Computed values

| crystal | space group | case | theory | remark | result |
|---|---|---|---|---|---|
| uncovered (110) face of tungsten | - | band of the C-H stretch of CH bonded to two C and W (the highest in wavenumber of 3 such; 2 modes per cell) at the reacting site after the step aniline → NHPh* + H* (aniline dissociates at a bond to H), 1.1 nm² cell | GGA-PBEsol | not checked against measurements; the product may have lower forms | infrared intensity (per cell, field normal to the surface) 0.4 km/mol |
| 4-atom Sn nanocluster on the Si(100)-(2×1) surface whose dimer atoms are each terminated by one H | - | unreacted with the surface | rev-vdW-DF2 | the same calculation in r2SCAN+rVV10 missed its lab check; rests on an intact structure that is metastable against reacting with the surface | energy of the heaped or upright form less the flat-lying form -0.03 eV |
| wurtzite gallium nitride | - | Mg_Ga-Mn_Ga pair, charge +1, spin 1, about Cs symmetry, nucleus: Ga with 4 N at 1.92 to 2.04 Å, 3.2 Å from the atom with the most spin, mean of 2 alike | DD-PBE0 on HSE06 geometries | the isotropic part lacks core polarization | isotropic ⁶⁹Ga hyperfine coupling a 24.9 MHz; axial ⁶⁹Ga hyperfine coupling b (A∥ = a + 2b) 2.00 MHz |
| reaction Cu(hfac)(cod)* → Cu(cod)* + hfac* on Al-terminated θ-CuAl2(001) precovered with 3.8 CH3 per nm² | - | 1.83 nm² cell, cod: 1,5-cyclooctadiene, hfac: hexafluoroacetylacetonate | RPBE//rev-vdW-DF2 | the surface itself rearranges; a bond is so stretched that an adsorbate may be little more than its pieces; an adsorbed state may be short-lived; it may split as it lands; the search may have missed a lower arrangement of the layer | activation barrier from the adsorbed reactant 0.07 eV |
| the reaction HfCp2Cl2* → HfCpCl2* + (Cp)* on Hf/N-terminated HfN(100) | - | - | r²SCAN+rVV10//rev-vdW-DF2 | this method puts whole depositions too far uphill | reaction energy (each species adsorbed separately) -1.63 eV |
| amorphous 1:2:1 indium-gallium-zinc oxide | - | In atom (bonded to 6 O at 2.09 to 2.27 Å), defect-free, quenched sample 8 | LAK on r²SCAN geometries | such values missed their lab check, which had only other elements; a learned potential made the glass | quadrupole coupling C_Q of ¹¹⁵In 140 MHz |
| bare monoclinic HfO2(001) | - | ordered monolayer of the sulfonic acid C10H5F17O3S (R-SO3H → RSO3* + H*, R = 1H,1H,2H,2H-perfluorodecyl, H* on a surface anion), 2.53 molecules per nm², 2 per cell | rev-vdW-DF2 | includes a rearrangement of the surface | number of gauche bonds in the tails 0 per cell; mean number of bonds to the surface 2 per molecule; mean bond length from the molecule's O to the surface's Hf 2.21 Å |
| α-cristobalite SiO2(101) with 4.9 single silanols per nm² | - | reaction O-GeH3* + H2O → O-GeH2(OH)* + H2 (co-reactant's ligand exchange; following O-H* + Ge2H6 → O-GeH3* + GeH4; the grafted Ge is bonded to one O of the surface; GeH3 = germyl), 1.63 nm² cell | rev-vdW-DF2//r²SCAN+rVV10 | not checked against measurements | adsorption energy before reaction (negative if bound) -0.67 eV; reaction energy (from the separated reactants to the separated products) -0.59 eV; reaction energy (from the separated reactants to the adsorbed products, before desorption) -0.67 eV; desorption energy of the gaseous product 0.08 eV |
| bixbyite (Ia-3) In2O3 with a hydroxylated (111) face carrying bridging OH at an areal density of 3.4 nm⁻² | - | Cl atom (in AlCl2; bonded to Al; accepting an H bond from O) of the adsorbed product of the step O-H* + AlCl3 → O-AlCl2* + HCl, coverage 0.56 per nm² | r²SCAN ΔSCF on r²SCAN+rVV10 geometries | its lab check passed, but had no case like this; the product may have lower forms | core-level Cl 2p3/2 binding energy (from the vacuum level of the adsorbate-free surface, calibrated to one measured line) 203.65 eV |
| Ruddlesden-Popper Sr5Ti4O13 with Sr-site Ba substitution (x = 4/2 per formula unit) | - | lowest arrangement found, stress-free, space group Fmm2 | r²SCAN+rVV10 | not checked against measurements | effective coordination number of Ba 12.0; largest displacement of Ba from its ideal site 0.04 Å; mean bond length of Ti 1.965 Å; shortest bond of Ti 1.899 Å; effective coordination number of Ti 5.8; largest displacement of Ti from its ideal site 0.12 Å |
| NiAl | Pm-3m | Y migration by the vacancy mechanism, starting from Y on Ni's site and a vacancy of Ni, whose lowest pair has Y moved to Al's site, rich limits set by the pure elements or spontaneous vacancies, ignoring other compounds | r²SCAN | this method missed its lab check; may not be converged with the cell's size; an upper bound; diffusion in real samples may be far faster | activation energy of diffusion with equilibrium vacancies (Ni-rich) 3.23 eV; activation energy of diffusion with equilibrium vacancies (Al-rich) 2.17 eV |
| nickel monosilicide | Pnma | Ge–C complex, with Ge substituting for Si and C sitting off-center in the Ni vacancy,, MnP type structure, 96-site supercell, 2.39 Å apart, on lattice sites 2.36 Å apart, sharing no host neighbours, C beside 3 Si and 1 Ni | r²SCAN | - | change in the relaxation volume on pairing 1.0 Å³; largest displacement of a host atom 0.56 Å; Bader charge of Ge 0.37 e; shortest Ge-Ni distance 2.28 Å; displacement of Ge off the lattice site 0.07 Å; Bader charge of C -2.34 e |